First-principles data

With r2SCAN with HSE06 band edges, we obtain for an arsenic atom occupying a zirconium lattice site in t-ZrO2 (under the most favourable growth conditions for the dopant, Δμ_As = -0.67 eV and Δμ_Zr = -7.84 eV relative to the elemental phases) (remark: not checked against measurements) a defect formation energy at the valence band maximum (q = +1) of -2.19 eV, a defect formation energy at the valence band maximum (q = 0) of 2.02 eV, a defect formation energy at the valence band maximum (q = -1) of 4.59 eV and a formation energy with the Fermi level at midgap of 0.67 eV.

Calculations on dissociation of adsorbed SiHBr3 into SiHBr2* and Br* on Si-terminated Mo3Si(110) with harmonic transition-state theory on RPBE//rev-vdW-DF2 (remark: it probably has a faster way to split; DFT didn't follow the whole path) yield a lg(k_rev/s⁻¹) at 300 °C, site-normalised, unit coverages of 3.6 and a log₁₀ of the surface reaction probability per collision from the gas phase at 300 °C of -7.2.